Crystal, Case, Theory, Remark, Principal ²⁹Si hyperfine value (smallest in size) [MHz], Principal ²⁹Si hyperfine value (middle in size) [MHz], Principal ²⁹Si hyperfine value (largest in size) [MHz]
zinc-blende silicon carbide, "Fe_{Si}, 3C polytype, charge -1, spin 5/2, about Td symmetry, nucleus: Si with 4 C at 1.88 to 1.89 Å, 4.35 Å from the atom with the most spin, mean of 6 alike", HSE06, the isotropic part lacks core polarization, 0.01, 0.02, -0.53